First-principles data

PBEsol+DMFT gives RhMnLaGe₂ (I4̄m2, tetragonal) a largest lasting magnetic moment of any d shell in the paramagnetic regime of 2.874 μ_B and a largest instantaneous d-shell magnetic moment of 3.196 μ_B.
PBEsol+DMFT gives a Ti_Pt center in fluorite-type Al₂Pt (Fm3̄m, cubic) (1/8 substitution) a largest lasting magnetic moment of any d shell in the paramagnetic regime of 0.443 μ_B and a largest instantaneous d-shell magnetic moment of 1.646 μ_B.
PBEsol+DMFT predicts that AlFeMn (I4mm, tetragonal) has a largest lasting magnetic moment of any d shell in the paramagnetic regime of 0.699 μ_B, a largest instantaneous d-shell magnetic moment of 2.127 μ_B and a quasiparticle mass enhancement 1/Z of 1.854.
PBEsol+DMFT gives P substituting for As (9-fold site) in HfCo6As4 (P-6m2) (1 in 12) a largest lasting magnetic moment of any d shell in the paramagnetic regime of 0.222 μ_B and a largest instantaneous d-shell magnetic moment of 1.395 μ_B.
PBEsol+DMFT gives InRhZr (Amm2, orthorhombic) a largest lasting magnetic moment of any d shell in the paramagnetic regime of 0.054 μ_B, a largest instantaneous d-shell magnetic moment of 1.212 μ_B and a quasiparticle mass enhancement 1/Z of 1.039.
PBEsol+DMFT gives TaV2SnS8 (P2/m) a largest lasting magnetic moment of any d shell in the paramagnetic regime of 1.636 μ_B and a largest instantaneous d-shell magnetic moment of 2.240 μ_B.
PBEsol+DMFT predicts that Ga₄V (Im3̄m, cubic) has a largest lasting magnetic moment of any d shell in the paramagnetic regime of 0.518 μ_B, a largest instantaneous d-shell magnetic moment of 1.856 μ_B and a quasiparticle mass enhancement 1/Z of 1.371.
PBEsol+DMFT predicts that AlCrMnO₄ spinel (Imma, orthorhombic) has a largest lasting magnetic moment of any d shell in the paramagnetic regime of 4.814 μ_B and a largest instantaneous d-shell magnetic moment of 4.833 μ_B.
PBEsol+DMFT predicts that a Zn_Mn center in Al₂CoIr₂MnTi₂ (P4̄m2, tetragonal) (1/4 substitution) has a largest lasting magnetic moment of any d shell in the paramagnetic regime of 1.780 μ_B and a largest instantaneous d-shell magnetic moment of 2.498 μ_B.
PBEsol+DMFT predicts that PdRb₂H₄ (P4₂/mnm, tetragonal) has a largest lasting magnetic moment of any d shell in the paramagnetic regime of 0.024 μ_B and a largest instantaneous d-shell magnetic moment of 0.660 μ_B.
PBEsol+DMFT gives a Cl_Mn⁰ center in cubic MnCsCl₃ (30-atom simulation cell) a largest lasting magnetic moment of any d shell in the paramagnetic regime of 4.840 μ_B and a largest instantaneous d-shell magnetic moment of 4.856 μ_B.
PBEsol+DMFT predicts that CrY₃Mg₂S₈ (R3̄m, rhombohedral) has a largest lasting magnetic moment of any d shell in the paramagnetic regime of 3.186 μ_B and a largest instantaneous d-shell magnetic moment of 3.377 μ_B.